Calculations on Rb2PoCl6 (space group Fm-3m) with PBEsol+SOC yield a calculated minimum direct energy gap of 2.511 eV.

With r²SCAN+D4, we obtain for orthorhombic InGa2AlAs4 (indium gallium aluminum arsenide) (space group Amm2, orthorhombic) (uniaxial [100] strain of -3%) a calculated minimum direct energy gap of 0.769 eV.